MACE-MPA-0 (machine-learned potential) run on AuK2ORb (P4/mmm) finished: elastic Debye temperature = 168.9 K
HSE06@PBE run on cubic AlN (F-43m), (110)-oriented surface, 6.2 Å thick layer finished: ionization energy = 6.64 eV; vs experiment: AlN (P63mc): ionisation energy 9.5 eV (air-exposed epitaxial film, unchanged after sputter and anneal, synchrotron ARUPS)
PBE run on AlMg5Zn2 (Amm2) finished: density = 2.973 g/cm³, mean distance to the nearest neighbour = 2.959 Å, lattice constant a = 4.821 Å, lattice constant b = 6.284 Å, lattice constant c = 10.30 Å, mean distance from Al to its 12 nearest neighbours = 3.022 Å
LDA run on Sc5Te2VZr (Amm2) finished: density of states within about 0.4 eV of the Fermi level = 0.798 states/eV per atom, energy of mixing from Zr6VTe2 and Sc6VTe2 in the P-62m structure = -19.46 meV/atom
LDA run on K2Se3 (Cc), neutral Se vacancy (5-fold site), 30-atom cell finished: computed widest gap near the Fermi level = 0.484 eV, computed gap between filled and empty levels = 0.484 eV
PET-OMat-S (machine-learned potential) run on Al2BInP4 (Pm) finished: energy of formation = -0.28 eV/atom
PBE run on ordered ZrGe0.5Si0.5O4 (P-4m2), Sb_Zr, 1/4 substitution (remark: doubtful: it includes the strain energy of another functional's geometry) finished: substitution energy = 7.59 eV
PBE run on SnSi2Ge3 (Pmn21) finished: computed band gap = 0.23 eV
PBE run on ordered Hf0.5Ti0.5H2 (R-3m) finished: lattice constant a = 3.299 Å, lattice constant c = 15.40 Å
PBE+D3(BJ) run on AlGaN4Zn3 (Cc) finished: energy of formation = -0.38 eV/atom
SCAN run on ordered BiSbSe0.5Te2.5, As_Te (next to 1 Bi and 2 Sb) in a sheet, doped with 20% arsenic (remark: doubtful) finished: work function = 5.18 eV
LDA run on GaGeSbTe4 (R3m), freestanding sheet, thickness of 2 layers (remark: doubtful) finished: work function = 5.12 eV
PBEsol run on K2PtC2, (11-20) film, about 10 Å thick (on the ordered crystal's own axes) finished: lattice constant a = 5.181 Å, lattice constant b = 8.808 Å, mean distance to the nearest neighbour = 2.023 Å, height between the outermost atoms = 7.668 Å
LDA run on Ge6SiTaTi4 (P2) finished: density of states within about 0.4 eV of the Fermi level = 0.505 states/eV per atom
rVV10 run on Ge2N4Sn (R3m) finished: mean electron mass = 0.09 m_e
PET-OMat-S (machine-learned potential) run on GaInNSb (P3m1), (11-20)-oriented surface, 5.8 Å thick layer finished: surface energy = 0.29 J/m2
PBEsol run on ordered TiSi0.75Ge0.25 (P2/m), neutral V_Si (site 1 of 3), 32 atoms per supercell finished: density of states within about 0.4 eV of the Fermi level = 0.661 states/eV per atom
r2SCAN run on A-type O3Sc2, (0001)-oriented surface, 11.1 Å thick layer finished: mean distance to the nearest neighbour = 2.116 Å, distance between the film's outermost nuclei = 9.717 Å, shortest distance between two atoms = 2.035 Å
r2SCAN run on orthorhombic NiGe (Pnma) finished: density of states within about 0.2 eV of the Fermi level = 0.272 states/eV per atom
r2SCAN run on Cu4Pt (Immm) finished: density of states within about 0.2 eV of the Fermi level = 0.344 states/eV per atom
r2SCAN run on GeSiTa (P3_212), (0001)-oriented surface, 13.4 Å thick layer (remark: doubtful: it includes the strain energy of another functional's geometry) finished: surface energy = 2.17 J/m2
SCAN run on Ge3Sn4 (C2/m), (001)-oriented surface, 12.1 Å thick layer finished: density of states within about 0.2 eV of the Fermi level = 0.408 states/eV per atom
rVV10 run on ordered PbSnS1.5Se1.5 (C2/m), freestanding sheet, layer number N = 1 (remark: doubtful: it includes the strain energy of another functional's geometry) finished: energy of formation = -0.30 eV/atom
MS2 run on ε-FeSi (P213), (001) surface, 11.2 Å film (remark: doubtful: it includes the strain energy of another functional's geometry) finished: surface energy = 2.85 J/m2